Calculations on the sodium tantalum niobium oxide Na₂TaNbO₆ (R3, no. 146) with r2SCAN+rVV10 yield a highest zone-centre vibrational wavenumber excluding the longitudinal-optical (LO) shift of 939 1/cm, a Raman shift of the strongest line from 120 to 400 cm⁻¹ of 179 1/cm, a scattering efficiency S of the strongest band at Raman shifts from 120 to 400 cm⁻¹ of 1645.9 10⁻⁹ per cm and steradian, a total Raman scattering efficiency in the 120–400 cm⁻¹ range (excluding LO modes) of 4303.0 10⁻⁹ per cm and steradian and a fraction of the full spectrum's integrated Raman intensity due to the strongest line from 120 to 400 cm⁻¹ of 24 %.
Calculations on Ca₈Si₁₇O₃₆F₁₂ (P2, no. 3) with r²SCAN yield a ΔH_f of -3.33 eV atom⁻¹.
With HSE, we obtain for TlNbOCl4 (C2) a calculated lowest direct bandgap of 2.97 eV.
Calculations on the ruthenium rhodium silicide RuRhSi₂ (P2₁, no. 4) with r²SCAN yield a magnetization M of 0.00 μB per atom.
Calculations on the lutetium indium oxide Lu₂In₄O₉ (P-3c1, no. 165) with DD-r2SCANH with spin-orbit coupling yield a calculated band gap of 4.71 eV.
With r2SCAN, of the electrons alone, at long wavelengths, we obtain for the lithium beryllium phosphide LiBeP (P4/nmm, no. 129) a Δn of 0.304 and a refractive index of 2.740.
With r2SCAN+rVV10, we obtain for the potassium copper bromide K₂CuBr₃ (Pnma, no. 62) a ΔH_f of -1.43 eV atom⁻¹.
Calculations on YInAl₂ intermetallic (P4/mmm, no. 123) with phonons alone in PBEsol, at 300 K yield an electron mean free path λ (300 K) of 13.5 nm.
With the Bethe-Salpeter equation (on r2SCAN's bands), we obtain for Li₃(NH₂)₂Br (Immm, no. 71) a S_1 exciton binding energy (BSE) of 1.137 eV, a first bright exciton energy above S_1 of 0.000 meV, a first bright exciton's total oscillator strength of 1.98 per nm³, an oscillator strength f of the lowest-energy bright exciton, maximized over light polarization of 5.9 per nm³ and an energy of the lowest singlet exciton relative to the lowest triplet of 268.8 meV.
Calculations on TaGe (Pnma) with r2SCAN+rVV10 yield a magnetization M of 0.00 μB per atom.
Calculations on Ba₄PtHg₃ intermetallic (P4/mmm, no. 123) with r2SCAN+rVV10 yield a density ρ of 8.55 g/cm³, an energy above the convex hull of competing phases of 31 meV atom⁻¹, an E_coh of 2.79 eV atom⁻¹ and a N(E_F) of 0.69 per eV per atom.
Calculations on the thallium molybdenum oxide Tl₂Mo₂O₇ (P-1, no. 2) with G0W0 with spin-orbit coupling yield a calculated band gap of 4.26 eV.
With r²SCAN, we obtain for Pb₂(BO₃)F (P6₃/m, no. 176) a calculated band gap of 3.78 eV.
Calculations on La₂O₂(C₄O₄) (C2/m, no. 12) with HSE yield a calculated band gap of 4.08 eV.
Calculations on RhAsS (P2₁3, no. 198) (temperature: 300) with r²SCAN yield a relative weight of four-phonon processes in the scattering of heat-conducting phonons at room temperature (r2SCAN Boltzmann transport) of 2 % and a Λ_50 at room temperature (phonon BTE, r2SCAN) of 137.1 nm.
With r²SCAN, we obtain for Li2GeF6 (P42/mnm) a static dielectric constant of 6.1.
Calculations on HoGa₂ intermetallic (P6/mmm, no. 191) with r²SCAN yield a density ρ of 8.25 g/cm³, an energy above the convex hull of competing phases of -67 meV atom⁻¹ and a N(E_F) of 0.35 per eV per atom.
With r²SCAN, we obtain for VSiAs (P4/nmm, no. 129) a V/N of 14.2 Å3/atom.
With HSE, we obtain for the lutetium scandium nitride LuScN₂ (P4/mmm, no. 123) a magnetization M of 0.00 μB per atom.
With GGA-PBEsol, we obtain for MgPtGe (Pnma) (wavelength: 633, thickness: 10) a smallest principal plasma frequency ħω_p of 4.28 eV, a plasma frequency anisotropy ω_p,mid/ω_p,max along the principal axes of 0.86, a R(633 nm) of 73 %, a −Re(ε)/Im(ε) at a wavelength of 633 nm of 1.15, a lightness index L* of 84 and a colour coordinate a* of 0.00.
With r²SCAN, we obtain for In₃Sn intermetallic (Pm-3m, no. 221) a density ρ of 7.24 g/cm³, an E_coh of 2.55 eV atom⁻¹ and a N(E_F) of 0.48 per eV per atom.
With r²SCAN, we obtain for the barium platinum boride BaPt₆B₄ (P-3m1, no. 164) a solar-weighted absorptance of a planar surface of 50 %, a −Re(ε)/Im(ε) at a wavelength of 633 nm of 0.00, a R(633 nm) of 49 % and a luminous transmittance in daylight (10 nm film) of 32 %.
Calculations on IrI₄F₂ (I4/mmm, no. 139) with r²SCAN yield a smallest principal plasma frequency ħω_p of 1.55 eV, a solar-weighted absorptance of a planar surface of 60 %, a −Re(ε)/Im(ε) at a wavelength of 633 nm of 0.52, a R(633 nm) of 42 % and a luminous transmittance in daylight (10 nm film) of 68 %.
Calculations on SrCd2In (I4/mcm) (wavelength: 532, thickness: 10) with r²SCAN yield a b* of 2, a chroma C* of 2, a solar-weighted absorptance of a planar surface of 22 %, a luminous transmittance in daylight (10 nm film) of 33 %, a spectral width of the hyperbolic region of 0.00 eV and a variation of reflectance R with polarisation at 532 nm of 9 points.
With r²SCAN, we obtain for the sodium zirconium titanium nitride NaZr₂TiN₄ (Cmmm, no. 65) an incompressibility of 224 GPa.
With r2SCAN+rVV10, we obtain for K2CaAs2 (Immm) a magnetization M of 0.00 μB per atom.
Calculations on Si2ON2 (Cmc21) with r²SCAN yield a density ρ of 2.81 g/cm³ and an energy above the convex hull of competing phases of -31 meV atom⁻¹. Experiment gives it a density of 2.8 g/cm³ (theoretical (fully dense) density).
With r²SCAN, we obtain for MgIr₂In intermetallic (Fm-3m, no. 225) a ΔH_f of -0.33 eV atom⁻¹.
With an independent-particle absorption spectrum (r2SCAN+rVV10, shifted to HSE06's gap), we obtain for Na4BaP2 (R-3m) a theoretical maximum solar cell efficiency for a film 50 nm thick of 15.3 %, a birefringence (λ = 589 nm) of 0.200, a refractive index at 589 nm of 3.28 and a calculated energy of the absorption threshold above the fundamental gap of 0.05 eV.
Calculations on LuScRu2 (Fm-3m) with GGA-PBEsol yield a logarithmic average phonon frequency ω_log of 15.6 meV, a clean-limit London penetration depth of 36 nm, a ξ_0 (clean limit) of 1792 nm and a product λ⟨ω²⟩ of EPC constant and mean square phonon frequency of 126 meV².
With r²SCAN, we obtain for NbZnGa₂ intermetallic (P4/mmm, no. 123) a ΔH_f of -0.24 eV atom⁻¹.
With r2SCAN+rVV10, from the optical spectrum, we obtain for Rb₂TlPo₆ (P4/mmm, no. 123) an intraband plasma frequency of 6.65 eV.